Computed values

Task: estimate the r²SCAN+rVV10 result for polar orthorhombic (Pca21) Hf0.5Zr0.5O2 with Ti on 6.25% of the cation sites (Hf15Zr15Ti2O64 SQS (one configuration), (111) film strained biaxially by +2%, collective polarization reversal with role reversal of polar and spacer layers) (remark: another path to the same state is lower).
Answer: transition-state volume per cation 35.46 Å³ and calculated energy band gap (at the transition state) 3.80 eV

Q: What does PBEsol ΔSCF on r²SCAN+rVV10 geometries give for a C atom (in C6H18N3Zr; bonded to 3 H and N; C-N 1.46 Å) of reacted Zr(NMe2)4 (split into C6H18N3Zr (on O and Zr) and C2H6N (on Zr)) on bare monoclinic ZrO2(-111) (coverage 0.75 per nm²) (remark: not checked against measurements; other products may be lower)?
A: The C 1s binding energy shift with respect to C bound to 3 H and one N in gas-phase TDMAZr is -0.85 eV.

Task: estimate the r²SCAN-D4//ωB97X-D3(BJ) result for gaseous MoCpF2⁺ (triplet, cation of: (cyclopentadienyl)difluoromolybdenum) (remark: the singlet is spin-contaminated, so the true gap may differ much; a ground state's spin is unsure).
Answer: electronic energy difference (singlet minus triplet) 0.21 eV

Task: estimate the harmonic transition-state theory on rev-vdW-DF2 result for the CH2C(CH2)NCHC* → CH2C(CH2)N* + CHC* reaction on nickel-terminated δ-Ni2Si(100) (axes b < a < c) (remark: this method missed its lab check on barriers).
Answer: log10 of the site-normalized backward rate constant in s⁻¹ at unit coverages, 300 °C 2.2

Q: What does r2SCAN give for an In atom (neighbours O at 2.18, 2.19, 2.20, 2.21, 2.24 and 2.31 Å; nearest metal In at 3.27 Å; 4.57 Å from the defect) at an O vacancy holding two H (charge +1; as one H on metal and a hydroxyl; the missing O was bonded to 2 Ga and 2 Zn; nearest metals Zn at 1.7 Å, Ga at 1.9 Å, Ga at 2.3 Å, Zn at 2.5 Å and Ga at 3.4 Å) in amorphous 1:3:2 indium-gallium-zinc oxide (remark: a learned potential made the glass; it may ionize in a larger cell; this form is never the stable one in HSE06)?
A: The site-projected s spin magnetisation (PAW sphere) is 0.010 electrons, the p-projected spin density integrated over the atomic PAW sphere is 0.002 electrons and the d-orbital spin population in the atom's PAW sphere is 0.001 electrons.

Q: What does r2SCAN give for polar orthorhombic (Pca21) HfO2 with Si on 6.25% of the cation sites ((001) layer under equibiaxial strain of 0%, one Hf30Si2O64 special quasi-random cell, domain-wall-free switching through Pbcm with oxygen displaced across the cation layers) (remark: the same calculation in r2SCAN+rVV10 missed its lab check; real films switch at far lower fields)?
A: The E_c (intrinsic, max. path slope, forward) is 20.0 MV/cm and the intrinsic coercive field from the maximum slope of the switching path, backward is 20.0 MV/cm.

Task: estimate the DD-PBE0 on HSE06 geometries result for the P_Si defect in β-Si3N4 (charge 0, spin 1/2, about C1 symmetry, nucleus: Si with 4 N at 1.73 to 1.79 Å, 2.59 Å from the atom with the most spin) (remark: this charge is never the stable one; the isotropic part lacks core polarization).
Answer: ²⁹Si isotropic hyperfine coupling constant 1.08 MHz and anisotropic ²⁹Si hyperfine constant b (A∥ = a + 2b) -8.42 MHz

Q: What does transition-state theory on r²SCAN+rVV10 give for tricarbonyl(trimethylenemethane)ruthenium adsorbed on a full inhibitor layer of tris(dimethylamino)(methyl)silane (bound by SiMe(NMe2)3 + H* → SiC5H15N2* + C2H7N; 1.4 per nm²), less one molecule per cell, on amorphous SiO2 with 4.1 OH per nm² (1.45 nm² cell) (remark: not checked against measurements; one patch of a glass that a learned potential made; the slab has a lower form; with estimated vibrations)?
A: The molecular desorption activation energy from the local Arrhenius slope at 250 °C is 0.69 eV, the log10 of the prefactor of molecular desorption in s⁻¹ at 250 °C is 17.6, the log10 k_des (k_des in s⁻¹) for desorption of the intact molecule at 150 °C is 9.3, the log10 k_des (k_des in s⁻¹) for desorption of the intact molecule at 250 °C is 10.9 and the log10 k_des (k_des in s⁻¹) for desorption of the intact molecule at 350 °C is 12.0.

Task: estimate the optB86b-vdW on r²SCAN geometries result for Ti in solid solution in Al2 Cu1 (I4/mcm) (rich conditions defined by equilibrium with the elemental solids or by vacancy formation energies falling to zero, other intermetallic or compound phases disregarded) (remark: the same calculation in r2SCAN missed its lab check).
Answer: equilibrium E_a for Al-vacancy-assisted diffusion from the ground-state site, Cu-rich 1.74 eV and activation energy for Al-vacancy-mediated diffusion at equilibrium under Al-rich conditions, referenced to the most stable site 1.98 eV

Q: What does RPBE//rev-vdW-DF2 give for SiHCH3* → CH3* + SiH* on Si-terminated PtSi(011) (b < a < c) (remark: not checked against measurements)?
A: The ΔE_rxn (species adsorbed separately) is -0.43 eV.

Task: estimate the r2SCAN result for heavily Al-doped Si3Ge (P-4m2) with 3.12% substitution on the Ge sublattice (3.8×10²⁰ cm⁻³) (non-SOC calculation, ordered alloy host at its undoped r2SCAN lattice constants, periodic neutral impurity array) (remark: not checked against measurements).
Answer: energy difference between the valence band edge and the Fermi level (E_v − E_F) 0.181 eV and CBM position above E_F 0.702 eV

Task: estimate the PBE0-D3(BJ)//ωB97X-D3(BJ) result for the gas-phase dissociative electron attachment e⁻ + Al(MeCp)Me2 → Al(MeCp)Me⁻ (rearranged) + CH3 (remark: not checked against measurements).
Answer: thermodynamic threshold (T = 0 K) 2.25 eV

Task: estimate the rev-vdW-DF2 result for a missing W atom in an unsupported single layer of 2H-WS2 under an in-plane biaxial tensile strain of 2% (remark: such values missed their lab check).
Answer: (+/0) CTL above the VBM -0.37 eV, (+/0) CTL below the CBM 1.82 eV, CTL (+1/0) w.r.t. vacuum -6.23 eV, (0/-) CTL above the VBM 0.88 eV, (0/-) CTL below the CBM 0.57 eV and CTL (0/-1) w.r.t. vacuum -4.98 eV

Q: What does rev-vdW-DF2//r²SCAN+rVV10 give for the reaction La* + SiBr4(g) → [1 Si in La's place, with 1 Br adsorbed]* + LaBr3(g) at a top La atom (originally bonded to 6 O) on clean (0001) face of hexagonal-phase La2O3 (surface area of 1.20 nm² per cell) (remark: not checked against measurements)?
A: The reaction energy of the conversion is -1.37 eV.

Q: What does ωB97X-D3(BJ) give for gaseous SiH2ClF?
A: The dipole moment μ is 1.38 D.

Q: What does LDA on rescaled PBEsol geometries give for the [11-2]-oriented open step edge on the (111) face of Al (Fm-3m) (no reconstruction, monolayer-high, from the (465) vicinal surface with 14.2 Å wide terraces) (remark: such dipoles came out smaller than the few measured ones)?
A: The electric dipole moment of one repeat length of step (positive for work function change ΔΦ < 0) is -0.106 D.